[DD-PBE0 on HSE06 geometries] hexagonal GaN, pair made of aluminum on the gallium site and lithium on the gallium site, charge -1, spin 1/2, about C1 symmetry, nucleus: Li with 3 N at 1.96 to 1.98 Å, part of the defect, 2.45 Å from the atom with the most spin: a_iso(⁷Li) = -6.30 MHz, lithium-7 axial hyperfine parameter (A∥ − a_iso)/2 = 2.31 MHz, CQ(⁷Li) = -0.39 MHz, Voronoi atomic spin population ρ = 0.017 electrons